HSE06 gives Sb on the Te site (site 3 of 4) in Mg₃Cd₃S₂Te₄ (P1, #1) (on 1 of 12 sublattice sites) (remark: doubtful: it includes the strain energy of another functional's geometry) a substitutional energy of 2.26 eV. HSE06 predicts that Cs₂TiF₆ (Fm3̄m, #225) has a calculated largest energy gap near the Fermi level of 7.334 eV and a calculated occupied-unoccupied gap of 7.334 eV. revTPSS gives Pt₂CoPdNi₁₂ (Fmm2, #42) a total magnetic moment per atom of 0.70 μ_B/atom. HISS predicts that MnPdP (P6̄2m, #189) has an electronic DOS in a window of about ±0.4 eV centered on the Fermi energy of 0.273 states/eV per atom, a spin polarization ratio near the Fermi energy of 3.71 % and a max. atomic spin moment ms of 3.592 μ_B. HSE03 gives antifluorite Mg₂Si a calculated largest energy gap near the Fermi level of 0.433 eV and a calculated occupied-unoccupied gap of 0.433 eV. Measurements on it find a band gap of 0.77 eV (antifluorite, 0 K). PET-OMat-S (machine-learned potential) predicts that Cs₃Rb₂AuBi₂ (R3̄m, #166) has a bulk elastic modulus of 11 GPa. vdW-DF2 gives Cd₄ZnHgSe₅Te (Cm, #8) (remark: doubtful: it includes the strain energy of another functional's geometry) a mixing energy relative to Cd₄Zn₂Se₅Te and Cd₄Hg₂Se₅Te in the Cm structure of 5.093 meV per atom. WC predicts that BaLaNO (Pmc2₁, #26) (remark: doubtful: it includes the strain energy of another functional's geometry) has an E_form of -2.09 eV/atom. r2SCAN gives Sn on the Bi site in BaBi₂Al₂O₇ (R32, #155) (on 1 of 8 sublattice sites) a substitutional energy of 0.31 eV. HSE06 predicts that the Pd₃AgZn(001) surface (C2/m, #12) (14.1 Å thick film) has a calculated band gap Eg of 0.00 eV. PET-OMAD-S (machine-learned potential) predicts that Mg substituting for Ti (site 2 of 2) in D024 TiPd3 (P63/mmc) (1 in 12) has a substitutional energy of 0.20 eV. HSE06 gives a neutral missing Co atom (site 1 of 2) in MoRu₇Co₂ (Cm, #8) (30-atom cell, chemical potentials of the pure elements) (remark: doubtful: it includes the strain energy of another functional's geometry) a formation energy E_f of 1.58 eV. r2SCAN predicts that Zr₃Rh₂PdAl₃ (P31m, #157) has an electronic DOS in a window of about ±0.4 eV centered on the Fermi energy of 0.449 states/eV per atom. r2SCAN gives a neutral In-on-Ni antisite in Ni₄CuIn (F4̄3m, #216) (24-atom simulation cell) (remark: not the ground state; doubtful) an electronic DOS in a window of about ±0.4 eV centered on the Fermi energy of 0.905 states/eV per atom. HSE06 predicts that As on the Co site in Co₂HfSi₂ (I4/mmm, #139) (on 1 of 10 sublattice sites) has a substitutional energy of 3.43 eV. PBEsol predicts that the Ag₄ZnIn₂(100) surface (C2/m, #12) (5.8 Å thick film) has a surface energy γ of 0.81 J/m2.